First-principles data

Crystal; System; Theory; Remark; Lattice thermal conductivity κ_L at 300 K in the mass-only approximation for defect scattering [W/m-K]
4H-SiC; C-site Ge, polytype 4H, C h-site, defect charge +2, spin 2S = 2, no carrier-phonon scattering, N_def = 1×10²⁰ cm⁻³, orientational average; PBEsol (partly with r2SCAN force constants) + T-matrix and Boltzmann transport; "the same calculation in r2SCAN missed its lab check on dopants that give free carriers; leaves out scattering by the defect's spin or reorientation; rough, as its electronic state depends on the k-points; the force constants are rough; sensitive to a small gap between the defect's levels"; 192